- Ru/o-Hf0.5Zr0.5O2/Ru stack in short circuit ((111)-oriented Pca2_1 film, (0001)-oriented metal), 6 cation planes thick, ordered alloy, hcp Ru strained to fit the film, abrupt single-domain model, polarization counted from cubic fluorite, polarized from bottom to top, with one added O atom in the top electrode, one per 45 Å², neutral cell: PBEsol with a finer k-mesh on r2SCAN+rVV10 geometries (remark: not checked against measurements) formation energy of the added O (relative to O2 at 0 K, uncorrected) 0.08 eV